Computed values

At the r2SCAN+rVV10 level, orthorhombic CsCeSiSe4 (space group P212121, No. 19) shows a theoretical density of 4.73 g/cc, a formation energy with respect to competing phases of -56 meV/atom and an atomization energy per atom of 4.45 eV atom⁻¹. Experiment gives CsCeSiSe4 (phase not stated) a density of 4.727 g/cm³ (single crystal, orthorhombic, calculated from X-ray cell).
According to DFT (r2SCAN), orthorhombic Cu2RuO5 (space group Immm, No. 71) has a theoretical density of 5.66 g/cc, a formation energy with respect to competing phases of 152 meV/atom, an atomization energy per atom of 4.24 eV atom⁻¹ and a DOS(EF) of 0.59 per eV per atom.
At the r2SCAN+U level, orthorhombic Cu3Be2O5 (space group Pmmm, No. 47) shows a theoretical density of 5.26 g/cc and a formation energy with respect to competing phases of 29 meV/atom.
According to r2SCAN+rVV10, orthorhombic W2S5 (space group Amm2, No. 38) has a theoretical density of 6.26 g/cc, a formation energy with respect to competing phases of 174 meV/atom, an atomization energy per atom of 5.21 eV atom⁻¹ and a DOS(EF) of 0.20 per eV per atom.
At the r2SCAN+rVV10 level, InTaS4 (space group P1) shows a theoretical density of 5.20 g/cc, a formation energy with respect to competing phases of 47 meV/atom, an atomization energy per atom of 4.78 eV atom⁻¹ and a DOS(EF) of 0.11 per eV per atom.
According to DFT (r2SCAN), PtWCl6 (space group C2/m) has a theoretical density of 4.73 g/cc, a formation energy with respect to competing phases of 67 meV/atom and an atomization energy per atom of 3.54 eV atom⁻¹.
According to DFT (r2SCAN), orthorhombic Ta2RuAu (space group Pmmm, No. 47) (spin-paired calculation) has a theoretical density of 16.51 g/cc, an atomization energy per atom of 6.61 eV atom⁻¹ and a DOS(EF) of 0.777 per eV per atom.
According to r2SCAN+rVV10, Bi2GeS5 (space group R-3m) has a theoretical density of 5.72 g/cc, a formation energy with respect to competing phases of 185 meV/atom, an atomization energy per atom of 3.32 eV atom⁻¹ and a DOS(EF) of 0.07 per eV per atom.
At the r2SCAN+U level, triclinic Mg2Cd5FeSn4O16 (space group P1, No. 1) shows a theoretical density of 6.34 g/cc and a formation energy with respect to competing phases of 4 meV/atom.
At the DFT (r2SCAN) level, orthorhombic RbCeHgO3 (space group Amm2, No. 38) shows a theoretical density of 6.93 g/cc, a formation energy with respect to competing phases of 54 meV/atom, an atomization energy per atom of 4.57 eV atom⁻¹ and a DOS(EF) of 0.37 per eV per atom.
According to DFT (r2SCAN), monoclinic BaMnSbSe4 (space group P21/c, No. 14) has a theoretical density of 5.02 g/cc, a formation energy with respect to competing phases of 48 meV/atom and an atomization energy per atom of 3.61 eV atom⁻¹.
At the r2SCAN+rVV10 level, triclinic TlCd5O(OH)6F5 (space group P1, No. 1) shows a theoretical density of 6.02 g/cc, a formation energy with respect to competing phases of 13 meV/atom and an atomization energy per atom of 3.56 eV atom⁻¹.